Computed values

| crystal | space group | system | functional | result | lab value |
|---|---|---|---|---|---|
| W5Ge3 | I4/mcm | (001) surface | r2SCAN | work function 4.51 eV | - |
| monoclinic FOSc | P21/c, no. 14 | - | r2SCAN | incompressibility 156 GPa | - |
| Al2RhSi2 | C2/m, no. 12 | - | r2SCAN | volume per atom 15.4 Å^3/atom | - |
| Ba2O5Sc2 | Ima2, no. 46 | - | HSE06 | calculated min. direct gap 4.31 eV; ρ 5.05 g/cm3; formation energy ΔE_cp relative to the most competing phases 23 meV atom⁻¹ | - |
| AgMg2 | I4/mmm, no. 139 | - | r2SCAN | net spin moment 0.00 μ_B/atom | - |
| BaSi | Cmcm, no. 63 | - | r2SCAN+rVV10 | shear modulus G 21 GPa; elastic modulus (E) 52 GPa | - |
| farringtonite Mg3(PO4)2 | P21/c | - | HSE06 | calculated min. direct gap 7.12 eV; ρ 2.73 g/cm3; formation energy ΔE_cp relative to the most competing phases -69 meV atom⁻¹ | density = 2.76 g/cm³ (farringtonite) |
| BMgNaO3 | C2/c, no. 15 | - | HSE06 | calculated min. direct gap 5.77 eV | - |
| CrO6SbTi | P42nm, no. 102 | - | HSE06 | phonon mean-free-path at a normalised accumulated thermal conductivity of 0.5 at 300 K (Peierls–Boltzmann equation, HSE06) 98.5 nm; four-phonon scattering rate normalized to the total rate for heat-carrying phonons at 300 K (BTE at the HSE06 level) 2.7 % | - |
| BrSTi | Pmmn, no. 59 | (0 1 3) face | r2SCAN+rVV10 | surface energy γ 0.27 J/m^2 | - |
| B6Nd | Pm-3m, no. 221 | - | r2SCAN, from the optical spectrum | free-carrier plasma frequency ω_p 5.92 eV | - |
| ScTi2N2 | Immm | - | r2SCAN | Drude plasma frequency calculated with r2SCAN 3.98 eV; electrical resistivity of a square nanowire 8 nm wide at 300 K (r2SCAN) 35.3 μΩ cm; phonon-limited resistivity at 77 K from the Ziman formula (r2SCAN) 1.37 μΩ cm; Drude momentum relaxation time at T = 300 K calculated with r²SCAN 11.6 fs; temperature coefficient of the phonon-limited resistivity at 300 K in r2SCAN 0.472 % per K; ρ_max/ρ_min over crystal directions in r2SCAN 1.36 | - |
| Ru3W | P63/mmc, no. 194 | - | r2SCAN | ρ 14.39 g/cm3; formation energy ΔE_cp relative to the most competing phases -3 meV atom⁻¹; energy of cohesion 6.76 eV per atom; density of states at the Fermi level 1.00 per eV per atom | - |
| F5Hg2Si | Cm, no. 8 | (1 1 1) face | r2SCAN+rVV10 | surface energy γ 0.29 J/m^2 | - |
| Ag4Ga | I4/m, no. 87 | - | OFR2 | heat of formation -0.01 eV per atom | - |
| Ca2YNbO6 | P21/c | - | r2SCANh | net spin moment 0.00 μ_B/atom | - |